First-principles data

[r2SCAN+rVV10, without spin-orbit coupling, averaged at 300 K, over all directions] CuMnGaS3 (copper manganese gallium sulfide) [No. 8]: average effective mass of holes = 1.22 mₑ
[DFT (r2SCAN)] Ni3PtSb8 (nickel platinum antimonide) [No. 10]: shear elastic modulus = 49 GPa, Young's modulus = 127 GPa